DFT results

Compound & Case & Functional & Remark & Result \\
\hline
gallium zinc oxide (amorphous, 2 Ga per 1 Zn) & O atom (bonded to 1 Ga and 3 Zn; 3.44 Å from the defect) at interstitial H (charge +1; as a hydroxyl; nearest metals Ga at 2.3 Å, Zn at 2.6 Å, Zn at 2.6 Å, Ga at 3.1 Å and Zn at 3.1 Å) & LAK on r²SCAN geometries & such values missed their lab check; a learned potential made the glass & C_Q (e²qQ/h) of ¹⁷O 3.35 MHz \\
amorphous indium gallium zinc oxide with an atomic ratio of In:Ga:Zn = 1:4:1 & O atom (bonded to 3 Ga; to 2 Ga and 1 Zn without the defect; 3.90 Å from the defect) at an O vacancy (charge +2; the missing O was bonded to 2 Ga and 1 Zn; nearest metals Ga at 1.6 Å, Ga at 2.4 Å, Zn at 2.7 Å, Ga at 3.0 Å and Ga at 3.5 Å) & LAK on r²SCAN geometries & such values missed their lab check; a learned potential made the glass; includes a lasting rearrangement of the glass & C_Q (e²qQ/h) of ¹⁷O 5.51 MHz \\
amorphous indium gallium zinc oxide with an atomic ratio of In:Ga:Zn = 2:1:2 & O atom (bonded to 3 In; 3.61 Å from the defect) at an O vacancy (charge +2; the missing O was bonded to 2 In, 1 Ga and 1 Zn; nearest metals Ga at 1.6 Å, Zn at 2.1 Å, In at 2.6 Å, In at 2.8 Å and Zn at 3.4 Å) & LAK on r²SCAN geometries & such values missed their lab check; a learned potential made the glass & C_Q (e²qQ/h) of ¹⁷O 3.35 MHz \\
indium gallium oxide (amorphous, 1 In per 1 Ga) & O atom (bonded to 2 In and 1 Ga; 2.91 Å from the defect) at interstitial H (charge +1; as a hydroxyl; nearest metals In at 2.6 Å, In at 2.6 Å, In at 3.0 Å, In at 3.4 Å and In at 3.4 Å) & LAK on r²SCAN geometries & such values missed their lab check; a learned potential made the glass & C_Q (e²qQ/h) of ¹⁷O 3.88 MHz \\
gallium zinc oxide (amorphous, 1 Ga per 2 Zn) & O atom (bonded to 1 Ga and 2 Zn at 1.83 to 1.95 Å), defect-free, quenched sample 5 & r2SCAN & such values missed their lab check; a learned potential made the glass & C_Q (e²qQ/h) of ¹⁷O 4.39 MHz; EFG tensor asymmetry 0.69 \\
amorphous indium gallium zinc oxide with an atomic ratio of In:Ga:Zn = 1:3:2 & O atom (bonded to 2 In and 2 Ga; 3.02 Å from the defect) at an O vacancy (charge 0; the missing O was bonded to 2 Ga and 1 Zn; nearest metals Ga at 1.5 Å, Ga at 1.5 Å, Zn at 2.0 Å, Ga at 2.9 Å and Zn at 3.5 Å) & r2SCAN & such values missed their lab check; a learned potential made the glass & C_Q (e²qQ/h) of ¹⁷O -3.76 MHz; EFG tensor asymmetry 0.39 \\
amorphous indium gallium zinc oxide with an atomic ratio of In:Ga:Zn = 3:2:1 & O atom (bonded to 2 In and 2 Ga; 3.97 Å from the defect) at interstitial H (charge -1; as a hydroxyl; nearest metals In at 2.5 Å, In at 2.6 Å, Ga at 2.6 Å, In at 2.6 Å and In at 2.8 Å) & LAK on r²SCAN geometries & such values missed their lab check; a learned potential made the glass; it may ionize in a larger cell; metals trap two of the electrons, and in HSE06 such forms are almost never as stable as charge +1 & C_Q (e²qQ/h) of ¹⁷O 2.14 MHz \\
indium gallium oxide (amorphous, 2 In per 1 Ga) & O atom (bonded to 2 In and 2 Ga at 1.86 to 2.39 Å), defect-free, quenched sample 4 & r2SCAN & such values missed their lab check; a learned potential made the glass & C_Q (e²qQ/h) of ¹⁷O -3.82 MHz; EFG tensor asymmetry 0.80 \\
amorphous Ga-Zn oxide (Ga:Zn = 1:5) & O atom (bonded to 4 Zn; 3.26 Å from the defect) at interstitial H (charge -1; as H on metal; nearest metals Zn at 1.6 Å, Zn at 1.7 Å, Zn at 2.5 Å, Zn at 3.0 Å and Ga at 3.0 Å) & HSE06 on r²SCAN geometries & such values missed their lab check; a learned potential made the glass; usually not the lowest form at this charge; includes a lasting rearrangement of the glass; the sign means little, as η is near 1 & C_Q (e²qQ/h) of ¹⁷O -2.05 MHz \\
amorphous indium gallium zinc oxide with an atomic ratio of In:Ga:Zn = 1:2:1 & O atom (bonded to 3 Ga; 3.82 Å from the defect) at interstitial H (charge +1; as a hydroxyl; nearest metals Ga at 2.5 Å, Ga at 2.5 Å, Zn at 2.9 Å, In at 3.0 Å and In at 4.0 Å) & LAK on r²SCAN geometries & such values missed their lab check; a learned potential made the glass; includes a lasting rearrangement of the glass & C_Q (e²qQ/h) of ¹⁷O 5.23 MHz \\
indium gallium oxide (amorphous, 1 In per 5 Ga) & O atom (bonded to 3 Ga at 1.84 to 1.88 Å), defect-free, quenched sample 5 & r2SCAN & such values missed their lab check; a learned potential made the glass & C_Q (e²qQ/h) of ¹⁷O 4.70 MHz; EFG tensor asymmetry 0.38 \\
gallium zinc oxide (amorphous, 5 Ga per 1 Zn) & O atom (neighbours Ga at 1.82 Å (which has 4 O), Ga at 1.89 Å (5 O), Zn at 2.02 Å (4 O); 2.53 Å from the defect) at an O vacancy holding one H (charge +1; as H on metal; the missing O was bonded to 2 Ga and 1 Zn; nearest metals Ga at 1.8 Å, Ga at 2.2 Å, Zn at 2.4 Å, Ga at 2.9 Å and Ga at 3.1 Å) & LAK on r²SCAN geometries & such values missed their lab check; a learned potential made the glass & C_Q (e²qQ/h) of ¹⁷O 4.72 MHz; EFG tensor asymmetry 0.68 \\
indium zinc oxide (amorphous, 1 In per 3 Zn) & O atom (bonded to 1 In and 3 Zn; 3.03 Å from the defect) at interstitial H (charge +1; as a hydroxyl; nearest metals Zn at 2.3 Å, Zn at 2.4 Å, In at 2.7 Å, Zn at 2.9 Å and Zn at 3.2 Å) & r2SCAN & such values missed their lab check; a learned potential made the glass; includes a lasting rearrangement of the glass; the sign means little, as η is near 1 & C_Q (e²qQ/h) of ¹⁷O -2.37 MHz; EFG tensor asymmetry 0.92 \\
InGaZnO4 in a low-density amorphous state at 4.75 g/cm³ & O atom (bonded to 2 In and 1 Zn; 3.13 Å from the defect) at an O vacancy with one H 3.0 Å away (charge -1; as H on metal; the missing O was bonded to 2 In and 1 Zn; the metals nearest to the vacant site are In at 1.4 Å, In at 2.4 Å, Zn at 2.6 Å, Ga at 3.1 Å and In at 3.7 Å) & r2SCAN & such values missed their lab check; a learned potential made the glass; metals trap two of the electrons, and in HSE06 such forms are almost never as stable as charge +1 & C_Q (e²qQ/h) of ¹⁷O 4.33 MHz; EFG tensor asymmetry 0.43 \\
amorphous In-Ga-Zn oxide (In:Ga:Zn = 2:1:3) & O atom (neighbours Ga at 1.89 Å (which has 5 O), In at 2.15 Å (5 O), In at 2.16 Å (6 O); 2.78 Å from the defect) at interstitial H (charge -1; as H on metal; nearest metals Zn at 1.9 Å, In at 1.9 Å, Zn at 2.1 Å, Zn at 2.2 Å and In at 3.4 Å) & HSE06 on r²SCAN geometries & such values missed their lab check; a learned potential made the glass; usually not the lowest form at this charge; includes a lasting rearrangement of the glass & C_Q (e²qQ/h) of ¹⁷O -3.78 MHz; EFG tensor asymmetry 0.42 \\
indium zinc oxide (amorphous, 1 In per 2 Zn) & O atom (bonded to 1 In and 3 Zn; 3.66 Å from the defect) at an O vacancy holding one H (charge -1; as H on metal; the missing O was bonded to 3 Zn; nearest metals Zn at 1.7 Å, Zn at 1.7 Å, Zn at 2.8 Å, Zn at 3.1 Å and In at 3.1 Å) & HSE06 on r²SCAN geometries & such values missed their lab check; a learned potential made the glass; it may ionize in a larger cell; metals trap two of the electrons, and in HSE06 such forms are almost never as stable as charge +1; includes a lasting rearrangement of the glass & C_Q (e²qQ/h) of ¹⁷O 2.68 MHz \\
amorphous In-Ga oxide (In:Ga = 3:1) & O atom (bonded to 2 In and 1 Ga; 3.48 Å from the defect) at an O vacancy holding one H (charge +1; as H on metal; the missing O was bonded to 4 In; nearest metals In at 2.0 Å, In at 2.2 Å, In at 2.4 Å, In at 2.6 Å and In at 3.3 Å) & LAK on r²SCAN geometries & such values missed their lab check; a learned potential made the glass & C_Q (e²qQ/h) of ¹⁷O 5.10 MHz \\
amorphous indium gallium zinc oxide with an atomic ratio of In:Ga:Zn = 3:1:1 & O atom (bonded to 2 In and 1 Ga; 3.18 Å from the defect) at an O vacancy (charge +2; the missing O was bonded to 4 In; nearest metals In at 2.2 Å, In at 2.6 Å, In at 2.7 Å, In at 3.1 Å and In at 3.6 Å) & LAK on r²SCAN geometries & such values missed their lab check; a learned potential made the glass & C_Q (e²qQ/h) of ¹⁷O 4.74 MHz \\
amorphous indium gallium zinc oxide with an atomic ratio of In:Ga:Zn = 1:3:6 & O atom (bonded to 4 Zn at 1.94 to 2.03 Å), defect-free, quenched sample 6 & HSE06 on r²SCAN geometries & such values missed their lab check; a learned potential made the glass & C_Q (e²qQ/h) of ¹⁷O -3.13 MHz \\
amorphous indium gallium zinc oxide with an atomic ratio of In:Ga:Zn = 10:1:1 & O atom (bonded to 4 In at 2.12 to 2.49 Å), defect-free, quenched sample 6 & r2SCAN & such values missed their lab check; a learned potential made the glass & C_Q (e²qQ/h) of ¹⁷O -3.31 MHz; EFG tensor asymmetry 0.41 \\
indium zinc oxide (amorphous, 2 In per 1 Zn) & O atom (bonded to 3 In and 1 Zn at 2.01 to 2.26 Å), defect-free, quenched sample 4 & HSE06 on r²SCAN geometries & such values missed their lab check; a learned potential made the glass & C_Q (e²qQ/h) of ¹⁷O 1.17 MHz \\
indium zinc oxide (amorphous, 1 In per 5 Zn) & O atom (bonded to 1 In and 3 Zn; 3.59 Å from the defect) at two interstitial H from a split H2 (charge 0; as one H on metal and a hydroxyl; the metals nearest to either H are Zn at 1.7 Å, Zn at 1.7 Å, Zn at 2.3 Å, Zn at 2.4 Å and Zn at 2.6 Å) & r2SCAN & such values missed their lab check; a learned potential made the glass & C_Q (e²qQ/h) of ¹⁷O 2.03 MHz; EFG tensor asymmetry 0.66 \\
amorphous In-Zn oxide (In:Zn = 1:1) & O atom (bonded to 4 Zn; 3.47 Å from the defect) at an O vacancy (charge 0; the missing O was bonded to 1 In and 3 Zn; nearest metals In at 1.5 Å, Zn at 1.9 Å, Zn at 2.2 Å, Zn at 2.9 Å and Zn at 3.3 Å) & r2SCAN & such values missed their lab check; a learned potential made the glass & C_Q (e²qQ/h) of ¹⁷O 2.45 MHz; EFG tensor asymmetry 0.44 \\
gallium zinc oxide (amorphous, 1 Ga per 1 Zn) & O atom (bonded to 1 Ga and 2 Zn; 2.98 Å from the defect) at an O vacancy with one H 2.2 Å away (charge -1; as H on metal; the missing O was bonded to 1 Ga and 3 Zn; the metals nearest to the vacant site are Zn at 1.5 Å, Zn at 1.9 Å, Zn at 2.1 Å, Ga at 2.3 Å and Ga at 3.4 Å) & r2SCAN & such values missed their lab check; a learned potential made the glass; the structure isn't a minimum in HSE06; metals trap two of the electrons & C_Q (e²qQ/h) of ¹⁷O 4.63 MHz; EFG tensor asymmetry 0.54 \\
amorphous In-Zn oxide (In:Zn = 5:1) & O atom (bonded to 3 In and 1 Zn at 2.00 to 2.42 Å), defect-free, quenched sample 7 & r2SCAN & such values missed their lab check; a learned potential made the glass & C_Q (e²qQ/h) of ¹⁷O -3.49 MHz; EFG tensor asymmetry 0.83 \\
a-In2O3 & O atom (bonded to 3 In; 3.86 Å from the defect) at interstitial H (charge -1; as a hydroxyl; nearest metals In at 2.5 Å, In at 2.7 Å, In at 2.8 Å, In at 2.9 Å and In at 2.9 Å) & LAK on r²SCAN geometries & such values missed their lab check; a learned potential made the glass; it may ionize in a larger cell; metals trap two of the electrons, and in HSE06 such forms are almost never as stable as charge +1; includes a lasting rearrangement of the glass & C_Q (e²qQ/h) of ¹⁷O 3.87 MHz \\
amorphous indium gallium zinc oxide with an atomic ratio of In:Ga:Zn = 4:1:1 & O atom (bonded to 1 In, 1 Ga and 1 Zn; 3.85 Å from the defect) at an O vacancy (charge +2; the missing O was bonded to 2 In and 1 Ga; nearest metals In at 2.3 Å, Ga at 2.6 Å, In at 2.8 Å, Zn at 3.0 Å and In at 3.8 Å) & LAK on r²SCAN geometries & such values missed their lab check; a learned potential made the glass & C_Q (e²qQ/h) of ¹⁷O 5.04 MHz \\
amorphous In-Ga-Zn oxide (In:Ga:Zn = 3:1:2) & O atom (bonded to 1 In, 1 Ga and 1 Zn; 3.32 Å from the defect) at an O vacancy (charge 0; the missing O was bonded to 1 In and 2 Zn; nearest metals Zn at 1.7 Å, Zn at 1.8 Å, In at 1.8 Å, In at 3.2 Å and Ga at 3.5 Å) & r2SCAN & such values missed their lab check; a learned potential made the glass & C_Q (e²qQ/h) of ¹⁷O 2.78 MHz; EFG tensor asymmetry 0.78 \\
amorphous In-Ga-Zn oxide (In:Ga:Zn = 1:1:2) & O atom (bonded to 2 Ga and 1 Zn; 3.29 Å from the defect) at an O vacancy (charge 0; the missing O was bonded to 1 In, 1 Ga and 2 Zn; nearest metals Ga at 1.6 Å, In at 1.6 Å, Zn at 2.7 Å, Zn at 2.9 Å and Ga at 3.1 Å) & r2SCAN & such values missed their lab check; a learned potential made the glass & C_Q (e²qQ/h) of ¹⁷O 5.12 MHz; EFG tensor asymmetry 0.49 \\
amorphous indium gallium zinc oxide with an atomic ratio of In:Ga:Zn = 2:3:1 & O atom (bonded to 2 In, 1 Ga and 1 Zn at 1.96 to 2.33 Å), defect-free, quenched sample 6 & HSE06 on r²SCAN geometries & such values missed their lab check; a learned potential made the glass & C_Q (e²qQ/h) of ¹⁷O -2.17 MHz \\
amorphous indium gallium zinc oxide with an atomic ratio of In:Ga:Zn = 5:1:3 & O atom (bonded to 4 In and 1 Zn at 2.03 to 2.49 Å), defect-free, quenched sample 6 & r2SCAN & such values missed their lab check; a learned potential made the glass & C_Q (e²qQ/h) of ¹⁷O -2.16 MHz; EFG tensor asymmetry 0.57 \\
amorphous indium gallium zinc oxide with an atomic ratio of In:Ga:Zn = 5:1:6 & O atom (bonded to 1 Ga and 2 Zn; 3.20 Å from the defect) at interstitial H (charge +1; as a hydroxyl; nearest metals Ga at 2.6 Å, In at 2.7 Å, In at 2.8 Å, In at 2.9 Å and Zn at 3.3 Å) & HSE06 on r²SCAN geometries & such values missed their lab check; a learned potential made the glass & C_Q (e²qQ/h) of ¹⁷O 5.26 MHz \\